Computed values

According to r²SCAN, RbPrO2 (R-3m) (remark: 4f levels left out) has a computed band gap of 3.80 eV. At the HSE level, MnScO3 (P21/c) shows a computed band gap of 2.75 eV. At the r²SCAN level, Sc3AgS (Cmcm) shows a computed band gap of 0.00 eV. At the r²SCAN+U level, FeZrSbO6 (P312) shows a computed band gap of 2.58 eV. In the lab, MoIr (Pmma) shows a band gap of 0 eV (a metal, no gap). At the r²SCAN level, B19 MoIr shows a computed band gap of 0.00 eV. At the HSE level, Sr5Bi2O2 (C2/m) shows a computed band gap of 1.21 eV. According to HSE, Cu2CdGeSe3S (Cm) has a computed band gap of 1.02 eV. According to r²SCAN+rVV10, BiIn2Se3 (Immm) has a computed band gap of 0.00 eV. According to HSEsol, La2ZnO4 (Cmce) has a computed band gap of 3.16 eV. According to DD-r²SCANH with spin-orbit coupling, InTa3O9 (P21/m) has a computed band gap of 5.12 eV. At the r²SCAN level, CeOs4B4 (P42/n) shows a computed band gap of 0.06 eV. At the HSE level, Cd3SeS2 (Cc) shows a computed band gap of 1.85 eV. According to HSE, ordered BeSe0.5S0.5 (P-4m2) has a computed band gap of 3.38 eV. At the r²SCAN level, NaCl-type ScBi shows a computed band gap of 0.00 eV. As measured, Cu2ZnSiS4 (Pmn21) has an optical gap of 3.25 eV (orthorhombic wurtz-stannite, optical band edge). According to DD-RSH-CAM with spin-orbit coupling, Cu2ZnSiS4 (Pmn21) has a computed band gap of 3.29 eV. According to HSE, U2V2O11 (P21/c) has a computed band gap of 4.21 eV. According to HSE, LiAg6F12 (P-1) has a computed band gap of 0.55 eV. According to HSE, Rb2NiP2 (Cmcm) has a computed band gap of 1.87 eV. At the HSE level, Ag2SnTe2Se (Cmc21) shows a computed band gap of 0.52 eV. According to r²SCAN, Sb2AsTe (R-3m) has a computed band gap of 0.00 eV. At the HSE level, Cd4BeSe5 (I-4) shows a computed band gap of 1.93 eV. At the HSE level, Mn3O2F4 (P42/mnm) shows a computed band gap of 3.06 eV. According to HSEsol, BaTe3 (P-421m) has a computed band gap of 1.43 eV. According to r²SCAN+U, LaMnSbO6 (P312) has a computed band gap of 3.01 eV. According to r²SCANh, GaAsO4 (C2221) has a computed band gap of 5.22 eV. At the HSE level, AgMg2InS4 (I-42m) shows a computed band gap of 2.84 eV. According to HSE, BeAl2Te4 (I-4) has a computed band gap of 2.47 eV. According to HSE, MgBeSn2P4 (I-4) has a computed band gap of 1.90 eV. At the HSE level, Sr3P2O2S6 (P-3m1) shows a computed band gap of 2.87 eV. According to DD-r²SCANH with spin-orbit coupling, Sr2BiScO6 (P21/c) has a computed band gap of 4.57 eV. At the r²SCAN+rVV10 level, Ca4SbBr5 (C2/m) shows a computed band gap of 1.57 eV. According to r²SCAN+D4, Si2S (Cmcm) has a computed band gap of 0.22 eV.